Simulation summary

At the PBE level, SnGe2SiO8 [#47] (-1% uniaxial strain along [010]) shows a longest Si bond length in the first coordination shell of 1.895 Å and an average strain perpendicular to the loading direction of 0.147 %.